Calculations on an O atom (bonded to 3 In; 2.91 Å from the defect) at an O vacancy (charge 0; the missing O was bonded to 2 In, 1 Ga and 1 Zn; nearest metals Ga at 1.6 Å, In at 1.9 Å, Zn at 2.0 Å, In at 2.3 Å and In at 3.6 Å) in amorphous InGaZnO4 (cooled at 270 K/ps) with HSE06 on r2SCAN geometries (remark: such values missed their lab check; a learned potential made the glass) yield a quadrupole coupling C_Q of ¹⁷O of 3.92 MHz. Calculations on an O atom (bonded to 3 In and 1 Zn; 2.59 Å from the defect) at an O vacancy (charge 0; the missing O was bonded to 3 In; nearest metals In at 1.3 Å, In at 1.9 Å, In at 2.6 Å, In at 3.6 Å and Zn at 3.8 Å) in amorphous In-Ga-Zn oxide (In:Ga:Zn = 3:1:2) with r2SCAN (remark: such values missed their lab check; a learned potential made the glass) yield a quadrupole coupling C_Q of ¹⁷O of -2.45 MHz and a field-gradient asymmetry η of 0.72.